DFT results

crystal & space group & method & net spin moment [μB per atom] \\
\hline
CuLuSi & P63/mmc, #194 & r2SCAN & 0.0 \\